DFT results

InAl2As2P [P3m1]; HSE06; calculated energy band gap: 1.65 eV